Sr2ThO4 (Pbam) by DFT-PBEsol -> density 6.71 g/cm³, energy above competing phases 31 meV/atom
SrZn2As2 (Pnma) by DFT (r2SCAN) -> density 5.57 g/cm³, energy above competing phases 29 meV/atom, cohesive energy 2.88 eV/atom
Ni5(PO4)4 (P-1) by DFT (r2SCAN) -> density 4.22 g/cm³, energy above competing phases 53 meV/atom, cohesive energy 5.10 eV/atom, states at Fermi level 0.20 per eV per atom
MgCuAs (P4/nmm) by DFT (r2SCAN) -> density 5.50 g/cm³, energy above competing phases 22 meV/atom, cohesive energy 3.25 eV/atom
HgCd7Te8 (F-43m) by r²SCAN+rVV10 -> density 6.01 g/cm³, energy above competing phases 2 meV/atom, cohesive energy 2.33 eV/atom
MgGa2Te4 (I-4) by DFT (r2SCAN) -> density 4.89 g/cm³, energy above competing phases -7 meV/atom, cohesive energy 2.95 eV/atom
Zn(H2PO2)2 (Pmma) by r²SCAN+rVV10 -> density 2.63 g/cm³, energy above competing phases 47 meV/atom, cohesive energy 3.91 eV/atom
Bi16HfSn15O56 (R-3) by DFT (r2SCAN) -> density 8.43 g/cm³, energy above competing phases 15 meV/atom, cohesive energy 4.53 eV/atom
RuIr2Te6 (C2/m) by DFT (r2SCAN) -> density 9.61 g/cm³, energy above competing phases 16 meV/atom, cohesive energy 4.14 eV/atom, states at Fermi level 0.14 per eV per atom
BiTeSe (C2/m) by DFT (r2SCAN) -> density 6.69 g/cm³, energy above competing phases 43 meV/atom, cohesive energy 2.63 eV/atom
SnBr2 (Pnma) by r²SCAN+rVV10 -> density 4.93 g/cm³, energy above competing phases -218 meV/atom, cohesive energy 2.95 eV/atom; vs lab value: density = 4.923 g/cm³, cohesive energy = 2.71 eV per atom (heats of formation)
alpha-Zn2P2O7 (C2/c) by DFT (r2SCAN) -> density 4.16 g/cm³, energy above competing phases -16 meV/atom, cohesive energy 4.88 eV/atom; vs lab value: Zn2P2O7 (α, C2/c): density = 4.1 g/cm³ (directly measured density)
TaS2 (P-6m2) by rev-vdW-DF2 -> density 7.06 g/cm³, energy above competing phases -6 meV/atom, states at Fermi level 0.80 per eV per atom; vs lab value: TaS2 (β, hexagonal): density = 7.05 g/cm³
Sc2RuTl (P4/mmm) by DFT (r2SCAN) -> density 8.34 g/cm³, energy above competing phases -24 meV/atom, cohesive energy 4.66 eV/atom, states at Fermi level 0.33 per eV per atom
ilmenite MgTiO3 by DFT (r2SCAN) -> density 3.90 g/cm³, energy above competing phases -20 meV/atom, cohesive energy 6.22 eV/atom; vs lab value: density = 3.85 g/cm³
Mo24IrSi7 (Im-3) by DFT (r2SCAN) -> density 9.52 g/cm³, energy above competing phases 14 meV/atom, cohesive energy 5.76 eV/atom, states at Fermi level 0.45 per eV per atom